ThN in Pm-3m
functional: r²SCAN
magnetic moment per atom: 0.0 μB/atom